Within PBE+D3(BJ), Sn substituting for In in InGa3TeSe3 (space group P3m1) (1 in 4) is found to have a lattice constant a of 3.915 Å, a c-axis length of 16.27 Å, an average distance from the dopant site to its 4 nearest neighbors of 2.772 Å and an atomic volume change ΔΩ/Ω0 of 0.157 %.